DFT results

* monoclinic Zn2Cd4Se5Te [No. 8], neutral V_Cd (site 4 of 4), vs. pure elements, 36 atoms/cell: DFT-r2SCAN energy of formation 3.5 eV
* rhombohedral CuAuRh2Mg4 [No. 166], neutral V_Mg (8-fold site), vs. pure elements, 32 atoms/cell: DFT-r2SCAN energy of formation 2.3 eV
* Cd2OS [Pnma], neutral S vacancy, 32-atom cell, from the pure elements: DFT-r2SCAN energy of formation 2.3 eV
* orthorhombic ordered In0.5Ga0.5P0.25As0.75 [No. 42], neutral V_In, vs. pure elements, 32 atoms/cell: DFT-r2SCAN energy of formation 3.8 eV
* triclinic In2Sr8P [No. 2], neutral In_i, vs. pure elements, 33 atoms/cell: DFT-HSE06 (remark: doubtful: it includes the strain energy of another functional's geometry) energy of formation -0.6 eV
* trigonal Zn5CdSeTe5 [No. 156], neutral O_i, vs. pure elements, 48 atoms/cell: DFT-PBEsol energy of formation -0.4 eV
* orthorhombic NiCoGe [No. 26], neutral Ni_Ge (next to 3 Co and 7 Ni), vs. pure elements, 24 atoms/cell: SevenNet-l3i5 (machine-learned potential) energy of formation 1.2 eV
* tetragonal ordered W2.5Mo0.5Al [No. 115], neutral V_Mo, vs. pure elements, 32 atoms/cell: optB86b-vdW (remark: doubtful: it includes the strain energy of another functional's geometry) energy of formation 3.6 eV